compound	system	theory	remark	mean abs(C_Q) of ⁷¹Ga for 8 sites with Ga as that atom [MHz]	lower end of the range of unsigned ⁷¹Ga quadrupole couplings C_Q at 8 such gallium sites [MHz]	maximum absolute ⁷¹Ga quadrupolar coupling constant C_Q among 8 sites where that atom is Ga [MHz]	SD (1σ) of absolute ⁷¹Ga C_Q values (8 Ga sites) [MHz]	mean magnitude of the ⁷¹Ga quadrupole coupling constant C_Q over the 4 sites bonded to 3 O and 1 H [MHz]	mean magnitude of the ⁷¹Ga quadrupole coupling constant C_Q over the 4 sites bonded to 4 O and 1 H [MHz]
amorphous In-Ga oxide (In:Ga = 1:2)	nearest metal to an H on metal at an O vacancy holding two H (charge +2)	r2SCAN	such values missed their lab check; a learned potential made the glass; some sites aren't minima in HSE06; some sites include a lasting rearrangement of the glass	25.4	12.5	37.4	8.1	22.5	28.2